Calculated properties

## ScY3S6 (Pnnm, orthorhombic)
hybrid DFT (HSE06) results
theoretical smallest direct gap: 1.38 eV
theoretical band gap with SOC: 1.37 eV

## Na2S4O6·2H2O (C2, monoclinic)
hybrid DFT (HSE06) results
theoretical smallest direct gap: 4.94 eV
theoretical band gap with SOC: 4.94 eV

## C22H8F14N2O4 (P-1, triclinic)
hybrid DFT (HSE06) results
theoretical smallest direct gap: 2.95 eV
theoretical band gap with SOC: 2.76 eV

## Cu2RbCs3P2 (Pm, monoclinic)
hybrid DFT (HSE06) results
theoretical smallest direct gap: 1.69 eV
theoretical band gap with SOC: 1.45 eV

## Ra2AsBr (R-3m, rhombohedral)
hybrid DFT (HSE06) results
theoretical smallest direct gap: 1.84 eV
theoretical band gap with SOC: 1.64 eV
theoretical minimum direct band gap with spin-orbit coupling: 1.73 eV

## Cs3Pm3PaS8 (R-3m)
hybrid DFT (HSE06) results
remark: 4f levels left out
theoretical smallest direct gap: 1.64 eV

## BiBaS3 (P212121, orthorhombic)
hybrid DFT (HSE06) results
theoretical smallest direct gap: 1.92 eV
theoretical band gap with SOC: 1.15 eV
theoretical minimum direct band gap with spin-orbit coupling: 1.63 eV

## PdZnMgO4 (Imma, orthorhombic)
hybrid DFT (HSE06) results
theoretical smallest direct gap: 2.40 eV
theoretical band gap with SOC: 2.41 eV